Computed values

[rSCAN] SrFePt (Imma) (remark: doubtful: it includes the strain energy of another functional's geometry): heat of formation = -0.32 eV/atom